DFT results

1. 4H-SiC in P6₃mc, Ir-on-Si substitution, 4H polytype, charge 0, spin 1/2, on the hexagonal site of Si, about Cs symmetry, nucleus: Si with 4 C at 1.88 to 1.89 Å, 3.11 Å from the atom with the most spin: DD-PBE0 on HSE06 geometries (remark: the isotropic part lacks core polarization) isotropic ²⁹Si hyperfine coupling a -27.9 MHz, axial ²⁹Si hyperfine coupling b (A∥ = a + 2b) -1.46 MHz